First-principles data

| formula | symmetry | system | theory | result |
|---|---|---|---|---|
| tetragonal Pt2CuZn | I4/mmm | - | HISS | density of states within about 0.4 eV of the Fermi level 0.248 states/eV per atom |
| orthorhombic Ca2AgGa3Al4 | C222 | - | r2SCAN | density of states within about 0.4 eV of the Fermi level 0.255 states/eV per atom |
| tetragonal Mg9GaSn2 | P4/mmm | Al_Sn center, 1 of 8 replaced | sX-LDA | density of states within about 0.4 eV of the Fermi level 0.357 states/eV per atom |
| tetragonal Sr2PtNSb | P4/mmm | - | optB88-vdW | density of states within about 0.4 eV of the Fermi level 0.310 states/eV per atom |
| WMo2O8 | - | free-standing 2D crystal | AM05 | density of states within about 0.4 eV of the Fermi level 0.277 states/eV per atom |
| orthorhombic HfZrN2 | Pmmn | V_N⁰ center, 32 atoms per supercell | PBEsol | density of states within about 0.4 eV of the Fermi level 0.301 states/eV per atom |
| orthorhombic W9SnPt17 | Imm2 | - | PBEsol | density of states within about 0.4 eV of the Fermi level 0.545 states/eV per atom |
| bcc Au | - | Co_Au center, Co doping level: 6.25% | HSE06 | density of states within about 0.4 eV of the Fermi level 0.259 states/eV per atom; spin polarisation near the Fermi level -3.83 %; net spin moment of the cell 2.236 μB; largest spin moment on one atom 2.130 μB |